GGA-PBEsol run on Co2AgNi5 (P2), +1.5% biaxial strain in the (001) plane, other dimensions held finished: net spin moment = 0.79 Bohr magnetons per atom
r²SCAN run on Rb3MnO4 (I-42m, tetragonal), pressurized to 1 GPa finished: net spin moment = 0.25 Bohr magnetons per atom
WC run on KNaMnH6 (F-43m, cubic) finished: net spin moment = 0.33 Bohr magnetons per atom
HSE run on ferrous sulfate (C2/c, monoclinic), keeping the CuSO4 lattice finished: net spin moment = 0.67 Bohr magnetons per atom